Computed values

LDA predicts that NiSi2 (Fm-3m) has an electronic DOS in a window of about ±0.4 eV centered on the Fermi energy of 0.286 states/eV per atom.
rMS-RPBEl predicts that a neutral native C interstitial in trigonal TaVC2 (P3) (36-atom cell) has an electronic DOS in a window of about ±0.4 eV centered on the Fermi energy of 0.435 states/eV per atom.
HSE06 predicts that Si substituting for Ge in YGeS (I4/mmm) (1 in 10) has an electronic DOS in a window of about ±0.4 eV centered on the Fermi energy of 0.280 states/eV per atom.
r2SCAN+rVV10 predicts that substitutional In on the Ge site in Cu2Sb-type AlMnGe (1 in 8) has an electronic DOS in a window of about ±0.4 eV centered on the Fermi energy of 0.354 states/eV per atom, a spin polarization ratio near the Fermi energy of 19.73 %, a net magnetic moment of the simulation cell (spin only) of 18.17 μ_B and a largest atomic spin magnetic moment of 2.576 μ_B.
r2SCAN-L gives substitutional Sc on the Ta site (site 2 of 4) in hexagonal AlRuTa8C6 (P-6m2) (3.12% Sc) an electronic DOS in a window of about ±0.4 eV centered on the Fermi energy of 0.336 states/eV per atom.
HISS predicts that a neutral Cu antisite on the Zn site (site 3 of 3) in monoclinic InZn6Cu6 (C2/m) (26-atom cell) has an electronic DOS in a window of about ±0.4 eV centered on the Fermi energy of 0.188 states/eV per atom.
HSE06 gives monoclinic Ni5Pt3Fe4 (Pm) (remark: doubtful: the cells may be in different spin or electronic states, so their differences needn't come from the stated change) an electronic DOS in a window of about ±0.4 eV centered on the Fermi energy of 0.266 states/eV per atom, a spin polarization ratio near the Fermi energy of -43.70 % and a largest atomic spin magnetic moment of 3.511 μ_B.
GAM gives trigonal InFeMn7Nb3 (P3m1) an electronic DOS in a window of about ±0.4 eV centered on the Fermi energy of 1.325 states/eV per atom.
vdW-DF2 gives substitutional Re on the Si site (next to 6 Co and 3 Ti) in trigonal CoTiSi (P31m) (1 in 9) an electronic DOS in a window of about ±0.4 eV centered on the Fermi energy of 0.928 states/eV per atom.
HSE06 gives a neutral H interstitial in MgIr3 (I4/mmm) (32-atom cell) an electronic DOS in a window of about ±0.4 eV centered on the Fermi energy of 0.469 states/eV per atom.
rev-vdW-DF2 predicts that a neutral native Ta interstitial in trigonal TaHfS2Te2 (P3m1) (24-atom cell) has an electronic DOS in a window of about ±0.4 eV centered on the Fermi energy of 0.394 states/eV per atom.
LDA predicts that a neutral vacant Zr site in tetragonal ZrMg3 (P4/mmm) (48-atom cell) has an electronic DOS in a window of about ±0.4 eV centered on the Fermi energy of 0.671 states/eV per atom.
OFR2 gives substitutional Si on the Ga site in cubic SnGaCo (F-43m) (1 in 8) an electronic DOS in a window of about ±0.4 eV centered on the Fermi energy of 0.678 states/eV per atom.
PBEsol predicts that Mg2RhSn (P63/mmc) (remark: doubtful) has an electronic DOS in a window of about ±0.4 eV centered on the Fermi energy of 0.378 states/eV per atom.
PBEsol predicts that substitutional Li on the Ni site in tetragonal Al3Ni2Rh (P4/mmm) (1 in 8) has an electronic DOS in a window of about ±0.4 eV centered on the Fermi energy of 0.375 states/eV per atom.
r2SCAN+SOC gives tetragonal PdZrHfMg (P4mm) an electronic DOS in a window of about ±0.4 eV centered on the Fermi energy of 0.543 states/eV per atom.
BEEF-vdW gives a neutral vacant Se site (6-fold site) in rhombohedral Sc3Y3MgSe8 (R-3m) (30-atom cell) an electronic DOS in a window of about ±0.4 eV centered on the Fermi energy of 0.356 states/eV per atom.
PBEsol predicts that a neutral vacant Rh site in rhombohedral AgPd2RhMg4 (R-3m) (32-atom cell) has an electronic DOS in a window of about ±0.4 eV centered on the Fermi energy of 0.399 states/eV per atom.
v2-sregTM predicts that substitutional Pd on the Hf site in hexagonal HfB2 (1 in 8) has an electronic DOS in a window of about ±0.4 eV centered on the Fermi energy of 0.171 states/eV per atom.
HSE06 predicts that Hf substituting for Y in Y2Pd6P3 (P31m) (1 in 6) has an electronic DOS in a window of about ±0.4 eV centered on the Fermi energy of 0.371 states/eV per atom.
HSE06 predicts that tetragonal YLa2Mg (I-4m2) has an electronic DOS in a window of about ±0.4 eV centered on the Fermi energy of 1.216 states/eV per atom.
r²SCAN predicts that Ag substituting for Cu (next to 8 Al and 2 Ru) in RuIrCu2Al8 (P422) (1 in 8) has an electronic DOS in a window of about ±0.4 eV centered on the Fermi energy of 0.409 states/eV per atom.
HSEsol predicts that TiMo5Pt2 (P-4m2) has an electronic DOS in a window of about ±0.4 eV centered on the Fermi energy of 0.742 states/eV per atom.
PBEsol gives monoclinic Sn3Ge2 (Cm) an electronic DOS in a window of about ±0.4 eV centered on the Fermi energy of 0.119 states/eV per atom.